Calculated properties

r²SCAN+D3(BJ) run on SnGeSiN4 [Pm], neutral Si-on-Ge antisite (site 2 of 2), 28-atom cell, from the pure elements (remark: doubtful: it includes the strain energy of another functional's geometry) finished: formation energy = -2.59 eV
HSE run on trigonal AlCu2InO4 [P-3m1, trigonal] finished: calculated band gap = 1.96 eV
MACE-MPA-0 (machine-learned potential) run on hexagonal Au2AgSn [P-6m2, hexagonal] (remark: without LO-TO splitting) finished: highest zone-center phonon = 146 cm⁻¹
PBEsol+D3 run on KSbO3 [R-3], (10-11) surface, 4.5 Å film finished: electron affinity = 2.70 eV
GGA-PBE run on monoclinic NiCu2Al3 [P2/m, monoclinic], Co replacing Ni, 1/4 substitution finished: lattice constant a = 5.108 Å, lattice constant b = 4.162 Å, lattice constant c = 7.229 Å, mean distance from the doped site to its 8 nearest neighbours = 2.524 Å, change in volume per atom = -0.299 %
PET-OMat-S (machine-learned potential) run on InGa3AlP5 [R3m], (11-20) surface, 3.9 Å film finished: surface energy = 0.55 J/m²
r²SCAN run on ScAlN2 [Pmm2] finished: volume = 10.0 Å³ per atom
MACE-MPA-0+D3(BJ) (machine-learned potential) run on trigonal Sr3Si6N2O12 [P-3, trigonal] finished: volume = 12.9 Å³ per atom
PET-OMat-S (machine-learned potential) run on orthorhombic Mo2SBr2 [Cmcm, orthorhombic], neutral native Mo interstitial, 30 atoms per supercell, pure elements as reference (remark: doubtful: it includes the strain energy of another functional's geometry) finished: formation energy = 3.34 eV
MACE-MPA-0 (machine-learned potential) run on trigonal Al5GaN6 [P31m, trigonal], (10-10) facet, thickness t = 14.1 Å finished: surface energy = 2.09 J/m²
r²SCAN run on tetragonal Na5Cd2As3 [I4/mmm, tetragonal] finished: lattice constant a = 4.678 Å, lattice constant c = 21.35 Å
PET-MAD-S 1.6 (machine-learned potential) run on cubic barium chloride finished: formation energy = -2.98 eV per atom; vs observed: BaCl2 (orthorhombic, Pnma): formation enthalpy -845 kJ/mol
GGA-PBE run on white tin (tin), (100) facet, thickness t = 11.9 Å finished: surface energy = 0.37 J/m²; vs observed: Sn (I41/amd): mean surface energy 0.685 J/m² (solid-vapour, at the melting point)
LDA run on monoclinic BiTaSe4 [Cm, monoclinic], atomically thin sheet, number of layers: 2 finished: work function = 5.64 eV
GGA-PBEsol run on monoclinic tellurium (Te) [C2, monoclinic], substitutional Sb dopant (site 2 of 2), biaxial ε_∥ = +1.5% on (11-20), doping level 1/24 (remark: doubtful: it includes the strain energy of another functional's geometry) finished: substitution energy = 0.14 eV
GGA-PBE run on trigonal InAlPAs [P3m1, trigonal] finished: shear modulus (Hill average) = 33.38 GPa, Young's modulus (Hill average) = 85.03 GPa, elastic constant C11 = 109.4 GPa, elastic constant C12 = 42.50 GPa, elastic constant C13 = 31.86 GPa, elastic constant C33 = 132.4 GPa